DFT results

r²SCAN predicts that the promethium yttrium oxide PmYO3 (Cm) (remark: 4f levels left out) has a theoretical band gap of 4.32 eV.
r2SCAN+U+rVV10 gives the thallium vanadium iodide TlVI4 (P-1) a density of 5.82 g/cm³ and an energy above competing phases of 31 meV/atom.
r²SCAN predicts that the bismuth magnesium aluminum oxide BiMg2AlO6 (C2) has a density of 5.39 g/cm³, an energy above competing phases of 113 meV/atom and a cohesive energy of 4.89 eV/atom.
PBEsol predicts that copper(II) oxide (Cccm) has a formation energy of -0.52 eV/atom. Measurements on CuO (tenorite, C2/c) find a formation enthalpy of -157.3 kJ/mol (298 K).